r²SCAN run on Pr2Ni2In (0 0 1) [#127], slab: large finished: adsorption energy of C by r2SCAN = 2.24 eV, adsorption energy of O by r2SCAN = -2.54 eV, adsorption energy of C less that of O by r2SCAN = 4.78 eV
r²SCAN run on NiGeP [P21/c], (10-1) surface, slab: large finished: adsorption energy of C by r2SCAN = 3.27 eV, adsorption energy of O by r2SCAN = 0.45 eV, adsorption energy of C less that of O by r2SCAN = 2.821 eV
r²SCAN run on δ′-Ti2N [I41/amd], (001) surface, slab: large finished: adsorption energy of C by r2SCAN = -0.89 eV
r²SCAN run on Pt7Cu [Fm-3m], (111) surface finished: adsorption energy of C by r2SCAN = 1.414 eV, adsorption energy of CH3 by r2SCAN = 0.26 eV, adsorption energy of C less that of CH3 by r2SCAN = 1.15 eV
r²SCAN run on Y2Co2Ge2C (0 0 1) [#12] finished: adsorption energy of C by r2SCAN = 3.601 eV, adsorption energy of CH3 by r2SCAN = 0.22 eV, adsorption energy of C less that of CH3 by r2SCAN = 3.38 eV
r²SCAN run on HfCoNi (1 2 1) [#74] finished: adsorption energy of C by r2SCAN = 0.663 eV, adsorption energy of CH3 by r2SCAN = -0.29 eV, adsorption energy of C less that of CH3 by r2SCAN = 0.95 eV
r²SCAN run on RhPtBe2 [Fm-3m], (110) surface finished: adsorption energy of C by r2SCAN = 2.263 eV, adsorption energy of CH3 by r2SCAN = 0.58 eV, adsorption energy of C less that of CH3 by r2SCAN = 1.68 eV
r²SCAN run on BaPd2As2 [P4/mmm], (001) surface finished: adsorption energy of C by r2SCAN = 3.63 eV, adsorption energy of CH3 by r2SCAN = 1.23 eV, adsorption energy of C less that of CH3 by r2SCAN = 2.40 eV
r²SCAN run on L21 Rh2CuSn (1 1 0) finished: adsorption energy of C by r2SCAN = 1.734 eV, adsorption energy of CH3 by r2SCAN = 0.62 eV, adsorption energy of C less that of CH3 by r2SCAN = 1.11 eV
r²SCAN run on Zr4NbNi4P4 [#87] finished: adsorption energy of C by r2SCAN = 1.34 eV
r²SCAN run on TiNiSi-type MnNiSi (1 0 1), slab: large finished: adsorption energy of C by r2SCAN = 2.78 eV, adsorption energy of O by r2SCAN = -0.37 eV, adsorption energy of C less that of O by r2SCAN = 3.145 eV
r²SCAN run on Pd2Se3 (1 0 0) [#59], slab: large finished: adsorption energy of C by r2SCAN = 3.53 eV
r²SCAN run on TaNb4Ni4P4 [#87] (remark: +1.61 eV and +3.01 eV on other faces) finished: adsorption energy of C by r2SCAN = 1.59 eV
r²SCAN run on full-Heusler LiRhGa2 (1 1 1) finished: adsorption energy of C by r2SCAN = 3.70 eV, adsorption energy of CH3 by r2SCAN = 0.48 eV, adsorption energy of C less that of CH3 by r2SCAN = 3.22 eV
r²SCAN run on YRh5 [#191] finished: adsorption energy of C by r2SCAN = 1.05 eV, adsorption energy of C less that of O by r2SCAN = 2.29 eV
r²SCAN run on NbMo [Fd-3m], (100) surface, slab: large finished: adsorption energy of C by r2SCAN = -0.40 eV, adsorption energy of O by r2SCAN = -2.08 eV, adsorption energy of C less that of O by r2SCAN = 1.678 eV
r²SCAN run on FeCo2 [P4/mmm], (110) surface finished: adsorption energy of C by r2SCAN = 1.906 eV, adsorption energy of CH3 by r2SCAN = 0.25 eV, adsorption energy of C less that of CH3 by r2SCAN = 1.66 eV
r²SCAN run on B19 WIr [#51] finished: adsorption energy of C by r2SCAN = 1.67 eV
r²SCAN run on LuCo2 (10-10) [#194] finished: adsorption energy of C by r2SCAN = 1.354 eV, adsorption energy of CH3 by r2SCAN = -0.04 eV, adsorption energy of C less that of CH3 by r2SCAN = 1.39 eV
r²SCAN run on Chevrel-phase Mo3S4 (10-11), slab: large finished: adsorption energy of C by r2SCAN = 3.93 eV, adsorption energy of O by r2SCAN = 0.35 eV, adsorption energy of C less that of O by r2SCAN = 3.579 eV
r²SCAN run on Pt2HfSi (1 1 0) [#62], slab: large finished: adsorption energy of C by r2SCAN = 2.73 eV, adsorption energy of O by r2SCAN = -1.15 eV, adsorption energy of C less that of O by r2SCAN = 3.877 eV
r²SCAN run on NiSnP (0 1 0) [#14], slab: large finished: adsorption energy of C by r2SCAN = 2.96 eV, adsorption energy of O by r2SCAN = 0.02 eV, adsorption energy of C less that of O by r2SCAN = 2.934 eV
r²SCAN run on Co4Ga3Sn (0001) [#166], slab: large finished: adsorption energy of C by r2SCAN = 2.296 eV
r²SCAN run on MnCoGe (0001) [#186] finished: adsorption energy of C by r2SCAN = 2.968 eV, adsorption energy of CH3 by r2SCAN = 0.60 eV, adsorption energy of C less that of CH3 by r2SCAN = 2.37 eV